## monoclinic ordered NbAs₀.₇₅P₀.₂₅ [C2], (010) plane strained biaxially by +1.6%, remaining dimensions unchanged
r2SCAN results
energy relative to the unstrained cell: 11.28 meV/atom
mean in-plane stress, positive in tension: 6.652 GPa

## monoclinic HfWO₅ [Pm], ε_biax = -2% in the (001) plane
PET-OMAD-S (machine-learned potential) results
energy relative to the unstrained cell: 11.25 meV/atom
mean in-plane stress, positive in tension: -6.696 GPa

## zinc blende GaAs, strained +6.75% in shear between [110] and [001]
PBEsol results
energy relative to the unstrained cell: 17.33 meV/atom
shear stress: 3.560 GPa

## orthorhombic ordered CaMg₁.₇₅Zn₀.₂₅ [Amm2], ε_biax = +1% in the (001) plane
LDA results
remark: doubtful
energy relative to the unstrained cell: 1.491 meV/atom

## orthorhombic WGeSi [Amm2], uniaxially strained by +2% along [010]
AM05 results
energy relative to the unstrained cell: 7.207 meV/atom
uniaxial stress, positive in tension: 8.165 GPa

## InGaS3 [R3c], +0.8% biaxial strain in the (0001) plane
PBE results
energy relative to the unstrained cell: 1.205 meV/atom
mean in-plane stress, positive in tension: 1.244 GPa

## trigonal Cd₃Se₂Te [P3m1], ε_biax = +1% in the (0001) plane
PBEsol+D3(BJ) results
energy relative to the unstrained cell: 1.337 meV/atom
mean in-plane stress, positive in tension: 0.821 GPa

## trigonal Al₂NP [P3m1], (101̄0) plane strained biaxially by -2.25%, remaining dimensions unchanged
PBE results
energy relative to the unstrained cell: 14.29 meV/atom
mean in-plane stress, positive in tension: -6.937 GPa

## tetragonal In₂AlAs₃ [I4̄m2], ε_biax = -1.2% in the (110) plane
r2SCAN results
energy relative to the unstrained cell: 2.257 meV/atom
mean in-plane stress, positive in tension: -1.135 GPa

## rhombohedral IrCo₃Si₄ [R3], +2% uniaxial deformation along [0001], cell otherwise fixed
r2SCAN results
energy relative to the unstrained cell: 5.837 meV/atom
uniaxial stress, positive in tension: 8.048 GPa

## monoclinic AlIn₅As₆ [Cm], uniaxially strained by -1% along [010]
PBE+D3(BJ) results
energy relative to the unstrained cell: 0.581 meV/atom
uniaxial stress, positive in tension: -0.708 GPa

## orthorhombic Na₂FeO₄ [Cmcm], ε_biax = -0.8% in the (001) plane
PET-OMat-S (machine-learned potential) results
energy relative to the unstrained cell: 0.413 meV/atom
mean in-plane stress, positive in tension: -0.576 GPa